With RPBE, we obtain for NiAl (CsCl structure) Σ3 (111)[1-10] STGB containing interstitial N (1.76 solute atoms per nm²) (remark: not checked against measurements) an E_seg at the most stable site vs. the same site type in bulk NiAl (negative if bound) of -1.08 eV.
With r2SCAN, we obtain for the cobalt interstitial in ordered Hf0.5Zr0.5O2 [No. 7] (an ordered alloy, in the lowest form on its migration path) (remark: a rival form or path lies close; the supercell may bias an open shell's anisotropy; not checked against measurements) a P_min (q = 0), lowest principal value of the elastic dipole tensor P_ij (P > 0 for expansion) of 9.7 eV, an intermediate eigenvalue of the elastic dipole tensor in charge state 0 (positive for lattice expansion) of 11.4 eV and a largest eigenvalue of the defect force-dipole tensor at charge 0 (positive when the defect expands the lattice) of 14.1 eV.
With r²SCAN + harmonic transition-state theory, we obtain for F(i) diffusion in Si2Ta [No. 180] (in the fastest direction, nearly isotropic, under 1 bar of F2, as if the solution stayed dilute and no compound formed) (remark: not checked against measurements) a log10 permeability in atoms/(m·s) at 100 °C of -2.7, a log10 permeability in atoms/(m·s) at 400 °C of 6.5 and a log10 permeability in atoms/(m·s) at 800 °C of 10.9.
Calculations on carbon at the oxygen position in cassiterite (O2Sn) (charge +4, C relaxed off the site, like an interstitial beside a vacancy) with HSE06 (remark: rough, as a distortion around the defect is nearly unstable) yield a smallest eigenvalue of the on-site force-constant matrix of C of 24.0 eV/Å², an intermediate principal value of the onsite force-constant tensor Φ_ii of the carbon atom of 66.5 eV/Å² and a largest eigenvalue of the on-site force-constant matrix of C of 71.3 eV/Å².
With r²SCAN on r²SCAN+rVV10 geometries, we obtain for a C atom (bonded to H, N and C; one of 2 alike) of intact adsorbed pyridine on 0.25 ML O(fcc)/Ir(111)-(2×2) (coverage 0.98 per nm²) (remark: at best metastable, as a reacted form is lower) a ground-state Bader charge of C of 0.46 e, an atoms-in-molecules (AIM) charge on C with the core vacancy present and its charge counted of -0.75 e and an increase in the adsorbate's Bader electron population with the core hole (an overestimate of the charge transfer) of 0.73.
With HISS, we obtain for an O vacancy with added NH near the interface of amorphous SiO2 on amorphous InGaZnO4 (1.2 Å into the amorphous InGaZnO4 from interface 2) (remark: one site in one model; includes a wider rearrangement of the stack; a lower structure may be missing; the passivant doesn't stay bonded at the defect; not checked against measurements) an E_b (positive if bound) relative to an isolated NH radical at fixed charge +2 of 2.38 eV and a binding energy with respect to a gas-phase NH radical (positive when bound) for E_F at the valence band edge of amorphous InGaZnO4 of 2.38 eV.
Calculations on a Zn atom (bonded to 4 O; 2.43 Å from the defect) at an O vacancy holding one H (charge -1; as H on metal; the missing O was bonded to 1 In, 1 Ga and 2 Zn; nearest metals Zn at 1.6 Å, In at 1.6 Å, Zn at 2.1 Å, Zn at 2.4 Å and Ga at 2.9 Å) in a-InGaZnO (In:Ga:Zn = 1:1:4) with LAK on r²SCAN geometries (remark: such values missed their lab check; a learned potential made the glass; it may ionize in a larger cell; metals trap two of the electrons, and in HSE06 such forms are almost never as stable as charge +1) yield a QCC C_Q for Zn-67 of 32.2 MHz.
With HSE06 on r²SCAN geometries, we obtain for an O atom (bonded to 3 In; 2.32 Å from the defect) at an O vacancy (charge +2; the missing O was bonded to 4 In; nearest metals In at 2.1 Å, In at 2.2 Å, In at 2.4 Å, In at 2.8 Å and In at 3.6 Å) in amorphous In-Zn mixed oxide with a molar In-to-Zn ratio of 5:1 (remark: such values missed their lab check; a learned potential made the glass) an oxygen-17 quadrupolar coupling C_Q of 6.05 MHz.
Calculations on the zinc vacancy next to gallium on the zinc site in GaInO4Zn [No. 10] (Ga and Zn ordered in rows, charge 0, spin 1/2, about Cs symmetry, nucleus: In with 6 O at 2.12 to 2.22 Å, 2.22 Å from the atom with the most spin) with DD-PBE0 on HSE06 geometries (remark: this charge is never the stable one; the isotropic part lacks core polarization) yield a ¹¹⁵In isotropic hyperfine constant of -142 MHz and an axial hyperfine parameter b for indium-115 (with A∥ = a + 2b) of 0.24 MHz.
Calculations on a BaTiO3(001) thin-film capacitor (polar tetragonal P4mm phase) with TiC(001) electrodes at zero bias (short circuit) (16 cation planes thick, ending in TiO2 below and BaO above, rock-salt TiC strained to fit the film, abrupt single-domain model, polarized away from the top interface) with r²SCAN+rVV10 (remark: not checked against measurements; the electrode is strained by up to 8.2%; sensitive to the k-mesh; carriers spilled into the film in r2SCAN+rVV10, so barriers and fields reflect a pinned band edge, not the interface) yield an electric displacement D at the film center of 33.8 μC/cm².
Calculations on tetrakis(dimethylamido)hafnium adsorbed on a full inhibitor layer of thiophene (bound by thiophene → C4H4S*; 2.5 per nm²), less one molecule per cell, on bare ruthenium(0001) (1.57 nm² cell, gas at 10 Pa) with transition-state theory on rev-vdW-DF2//r²SCAN+rVV10 (remark: not checked against measurements; with estimated vibrations) yield a log10 θ_eq of the intact molecule at 250 °C, neglecting reactions of -7.3.
With r2SCAN, we obtain for an O atom (bonded to 2 In, 1 Ga and 1 Zn; 3.33 Å from the defect) at an O vacancy (charge +2; the missing O was bonded to 2 In and 1 Ga; nearest metals In at 2.2 Å, Ga at 2.3 Å, In at 2.6 Å, In at 3.0 Å and Ga at 3.4 Å) in a-InGaZnO (In:Ga:Zn = 3:2:1) (remark: not checked against measurements; a learned potential made the glass; without the cell's charged background, about 0.2 eV higher per unit of positive charge; with the core hole its sign may differ) an initial-state contribution to the O 1s binding energy shift from the average over O atoms in the defect-free film of 0.29 eV and an initial-state O 1s core-level binding energy shift relative to the same atom in the defect-free structure of -0.09 eV.
With LC-ωPBE-D3(BJ)/SMD//B3LYP-D4, we obtain for the aqueous Ge(OH)3-OGe(OH)3 + OH⁻ reaction (Ge–O cleavage, GeO2 cluster model) (3 further explicit waters, etchant at 1 mol/L, associative path) (remark: this method missed its lab check) a ΔG(separated reactants → reactant complex) at 25 °C of -17.1 kJ/mol, a free energy of TS1 (Ge–O formation with H transfer) relative to the isolated reactants at 25 °C of 1.6 kJ/mol, a G_rel of the intermediate (adduct, 25 °C, separated reactants as reference) of -28.8 kJ/mol, a G(TS2) − G(separated reactants) for the Ge–O bond-breaking step at 25 °C of 13.2 kJ/mol and a G_rel of the product complex (25 °C, reference: infinitely separated reactants) of -14.1 kJ/mol.
Calculations on SiClF3(ads) → SiF3(ads) + Cl(ads) on Si-terminated NbSi2(10-12) with harmonic transition-state theory on r²SCAN+rVV10//rev-vdW-DF2 (remark: the same calculation in rev-vdW-DF2 missed its lab check on barriers) yield a log10 of the forward rate coefficient in s⁻¹ at 200 °C of 6.6, a log10 of the forward rate coefficient in s⁻¹ at 300 °C of 7.5, a log10 of the forward rate coefficient in s⁻¹ at 400 °C of 8.2, a base-10 logarithm of the per-site reverse rate constant in s⁻¹ at 300 °C and unit coverages of -0.3 and a log10 of the reactive sticking probability at 300 °C of -5.8.
Calculations on a C atom (bonded to 2 H, C and Al, and to Hf of the surface) of intact adsorbed AlEt3 on clean m-HfO2(-111) (coverage 0.76 per nm²) with r²SCAN on r²SCAN+rVV10 geometries yield a ground-state Bader charge of C of -0.70 e, an atoms-in-molecules (AIM) charge on C with the core vacancy present and its charge counted of -1.33 e and an increase in the adsorbate's Bader electron population with the core hole (an overestimate of the charge transfer) of 0.19.
Calculations on the gas-phase reaction Mo(iBu)F5 → MoF5 + iBu with a collision-limit estimate on ωB97M(2)//PBE0-D3(BJ) (remark: not checked against measurements) yield a log10 k_∞ (s⁻¹), upper bound, 200 °C of 8.3, a log10 k_∞ (s⁻¹), upper bound, 300 °C of 10.5 and a log10 k_∞ (s⁻¹), upper bound, 400 °C of 12.0.
Calculations on an O atom (bonded to 1 In, 1 Ga and 1 Zn; 2.21 Å from the defect) at an O vacancy (charge +2; the missing O was bonded to 1 In and 2 Ga; nearest metals Ga at 2.0 Å, In at 2.4 Å, Ga at 2.6 Å, Zn at 2.6 Å and In at 3.2 Å) in a-InGaZnO (In:Ga:Zn = 1:2:1) with r2SCAN (remark: not checked against measurements; a learned potential made the glass; includes a lasting rearrangement of the glass; without the cell's charged background, about 0.2 eV higher per unit of positive charge; with the core hole its sign may differ) yield an initial-state contribution to the O 1s binding energy shift from the average over O atoms in the defect-free film of 0.12 eV and an initial-state O 1s core-level binding energy shift relative to the same atom in the defect-free structure of 0.41 eV.
With CCSD(T)//ωB97X-D3(BJ), we obtain for the electron-attachment-induced cleavage of vapor-phase CHClBrI into neutral CHClI and the atomic bromine anion (remark: not checked against measurements) a thermochemical onset at 0 K of -0.78 eV.
With LAK on r²SCAN geometries, we obtain for a Ga atom (neighbours O at 1.83, 1.85 and 1.88 Å; nearest metal Ga at 2.97 Å; 1.94 Å from the defect) with the most spin in its sphere at an O vacancy (charge +1; the missing O was bonded to 1 Ga and 2 Zn; nearest metals Ga at 1.9 Å, Zn at 2.1 Å, Zn at 2.5 Å, Zn at 3.2 Å and Ga at 3.3 Å) in a-InGaZnO (In:Ga:Zn = 1:1:2) (remark: not checked against measurements; a learned potential made the glass; the isotropic part lacks core polarization; this form is never the stable one in HSE06) a ⁶⁹Ga isotropic hyperfine coupling constant of 1941 MHz, a smallest-magnitude principal value of the ⁶⁹Ga hyperfine tensor of 1869 MHz, an intermediate-magnitude principal value of the ⁶⁹Ga hyperfine tensor of 1871 MHz and a ⁶⁹Ga hyperfine coupling A_zz (largest-magnitude principal value) of 2083 MHz.
Calculations on the first Si-N cleavage intermediate (silicon nitride cluster model Si(OH)2F-NHSiH3, etchant HF, aqueous) (3 further explicit waters, etchant at 1 mol/L, associative path; at this point: adduct) with ωB97M-V/SMD//B3LYP-D4 yield a Si-N Wiberg bond order (bond to the leaving group) of 0.77, an intrinsic atomic orbital (IAO) charge on the Si center of 1.91 e and an IAO-derived partial atomic charge on the N being displaced of -1.19 e.
With PBEsol, we obtain for polar orthorhombic ZrO2 (space group 29) with cation-site Y at 6.25% and compensating O vacancies on 1.56% of the O sublattice ((001) film at +2% biaxial strain, one quasi-random Zr30Y2O63 cell, uniform polarization reversal with oxygen crossing the cation planes, through Pbcm) (remark: not checked against measurements) a barrier height for polarization switching of 142.1 meV per formula unit, an energy of the polarization-reversed state with respect to the starting state, for a fixed dopant arrangement of 2.9 meV per formula unit and a half of the polarisation reversal 2P_s along the c-axis of 68.8 μC/cm².
With ωB97M-V/SMD//B3LYP-D4, we obtain for the aqueous cleavage of the Si-N bond of Si(NH2)3-NHSi(NH2)3 (a cluster model of silicon nitride) by HF2⁻ (3 further explicit waters, etchant at 1 mol/L, associative path) (remark: this method missed its lab check) an electronic energy change on forming the reactant complex from the isolated reactants of -69.1 kJ/mol, an electronic energy of transition state 1 (silicon–fluorine bond formation) referenced to the infinitely separated reactants of -51.4 kJ/mol, a ΔE_elec of the first intermediate (adduct) vs. separated reactants of -113.0 kJ/mol, a relative electronic energy of TS2 (H transfer, separated reactants as zero) of -53.2 kJ/mol, an electronic energy of the second intermediate (adduct) relative to the isolated reactants of -56.5 kJ/mol and an electronic energy change from the separated reactants to transition state 3 (hydrogen transfer) of -44.7 kJ/mol.
With HSE06 ΔSCF on r²SCAN+rVV10 geometries, we obtain for a surface Ge atom (bonded to Cl and 3 Si; 2.1 Å below the surface's top heavy atom) of dimerized (100) surface of Si0.5Ge0.5 with (2×1) periodicity and one chlorine atom adsorbed on each dimer atom (remark: one random arrangement of the alloy; a 3p hole stands in for the 3d one) a Ge 3d5/2 XPS binding energy on the vacuum scale with single-line experimental calibration of 35.67 eV and a Ge 3d5/2 relative binding energy (substrate line set to zero) of 0.55 eV.
With binary-encounter-Bethe (BEB) theory on Hartree-Fock orbitals with an ωB97M-V threshold, we obtain for gaseous PH2(NHMe) (name: (methylamino)phosphine) (remark: not checked against measurements) a k_ion (Maxwellian electrons, k_BT = 2 eV) of 3.4e-16 m³/s, a k_ion (Maxwellian electrons, k_BT = 3 eV) of 2.4e-15 m³/s, a k_ion (Maxwellian electrons, k_BT = 5 eV) of 1.4e-14 m³/s and a k_ion (Maxwellian electrons, k_BT = 10 eV) of 6.9e-14 m³/s.